DFT results

Within r2SCAN, LaAu₂AlGe [P4/nmm] is found to have a states at the Fermi level of 0.34 per eV per atom.
Within r2SCAN+U, Ba₂VO₄ [P2₁/c] is found to have a mean Bader charge (Ba) of 1.58 e, a mean Bader charge (V) of 2.02 e and a mean Bader charge (O) of -1.30 e.